{"compound": "La2 N1 Te1", "space_group": "Cccm", "system": "point defect Br_Te, 1-in-8 replacement", "method": "DFT-PBEsol", "energy of substitution [eV]": -0.19}